Calculated properties

Crystal & Case & Theory & Remark & Result \\
\hline
non-crystalline SiO$_2$ of normal mass density from a bond-switching simulation & one Ar atom, site of lowest insertion energy in one supercell, nearest atom of the unperturbed glass 3.12 Å from its center, tightest contact Ar–O 3.16 Å & rev-vdW-DF2 on r2SCAN+rVV10 geometries & not checked against measurements; the glass is a bond-switching model & incorporation energy E$_{inc}$ (free-gas reference, negative means bound) -0.21 eV \\
amorphous In-Zn oxide (In:Zn = 1:1) & Zn atom (bonded to 3 O; to 4 O without the defect; 2.72 Å from the defect) at interstitial H (charge -1; as a hydroxyl; nearest metals In at 2.6 Å, In at 2.6 Å, Zn at 2.7 Å, In at 2.7 Å and Zn at 2.7 Å) & DFT (r2SCAN) & such values missed their lab check; a learned potential made the glass; the structure isn't a minimum in HSE06; it may ionize in a larger cell; metals trap two of the electrons, and in HSE06 such forms are almost never as stable as charge +1; includes a lasting rearrangement of the glass & C_Q(⁶⁷Zn) 49.9 MHz; η (EFG) 0.34 \\